At the HSE06 level, Cu₃AgZn₂Si₂S₈ in C2, No. 5 shows a density of 4.050 g/cm³, a mean distance to the nearest neighbour of 2.227 Å, a lattice constant a of 7.596 Å, a lattice constant b of 10.54 Å, a lattice constant c of 7.602 Å and a β of the conventional cell of 90.05 °.